## LaNiBN [P4/nmm]
r2SCAN results
imaginary part of the interband dielectric function at 3 eV: 8.9
imaginary part of the interband dielectric function at 5 eV: 4.8

## Zr3RhAl3Ge2 (zirconium rhodium aluminum germanide) [P-62m]
r2SCAN results
imaginary part of the interband dielectric function at 3 eV: 18
imaginary part of the interband dielectric function at 5 eV: 12

## Pt3Bi2Se2 (platinum bismuth selenide) [I2_13]
r2SCAN results
imaginary part of the interband dielectric function at 3 eV: 14
imaginary part of the interband dielectric function at 5 eV: 7.8

## intermetallic Y2Ag4Al3 [Fmmm]
r2SCAN results
imaginary part of the interband dielectric function at 0.5 eV: 41
imaginary part of the interband dielectric function at 0.75 eV: 33
imaginary part of the interband dielectric function at 1 eV: 29
imaginary part of the interband dielectric function at 1.25 eV: 26
imaginary part of the interband dielectric function at 1.5 eV: 23
imaginary part of the interband dielectric function at 2 eV: 20

## BaAuGa2Ge (barium gold gallium germanide) [P4mm]
r2SCAN results
imaginary part of the interband dielectric function at 3 eV: 13
imaginary part of the interband dielectric function at 5 eV: 6.1

## intermetallic Y2PtAu3 [Pmm2]
r2SCAN results
imaginary part of the interband dielectric function at 3 eV: 10
imaginary part of the interband dielectric function at 5 eV: 7.2

## CaNiGa3 [Cmcm]
r2SCAN results
imaginary part of the interband dielectric function at 0.5 eV: 52
imaginary part of the interband dielectric function at 0.75 eV: 54
imaginary part of the interband dielectric function at 1 eV: 35
imaginary part of the interband dielectric function at 1.25 eV: 32
imaginary part of the interband dielectric function at 1.5 eV: 27
imaginary part of the interband dielectric function at 2 eV: 19

## intermetallic CuAu3 [I4/mmm]
r2SCAN results
imaginary part of the interband dielectric function at 3 eV: 7.9
imaginary part of the interband dielectric function at 5 eV: 4.6